DFT results

[PBEsol] CrVTi3N5 (R3m), biaxially strained by -1% in the (0001) plane: lattice parameter a = 2.924 Å, unit-cell edge length c = 35.74 Å, ρ = 5.958 g/cm^3, ⟨dNN⟩ = 2.058 Å, shortest center-to-vertex distance in the Ti coordination polyhedron = 2.075 Å, largest Ti–ligand distance in the first coordination shell = 2.091 Å
[PBEsol] MnMg3O4 (Pmmm), biaxially strained by +1.6% in the (010) plane: lattice parameter a = 3.048 Å, unit cell dimension b = 4.206 Å, unit-cell edge length c = 6.149 Å, ρ = 4.041 g/cm^3, ⟨dNN⟩ = 2.104 Å, shortest center-to-vertex distance in the Mn coordination polyhedron = 2.103 Å
[r2SCAN] In3Te (Imm2): lattice parameter a = 4.405 Å, unit cell dimension b = 11.57 Å, unit-cell edge length c = 4.659 Å, ρ = 6.602 g/cm^3, ⟨dNN⟩ = 3.058 Å
[HSE06] Ga2Ca3O6 (I4/mmm): lattice parameter a = 3.770 Å, unit-cell edge length c = 19.03 Å, ρ = 4.366 g/cm^3, ⟨dNN⟩ = 2.004 Å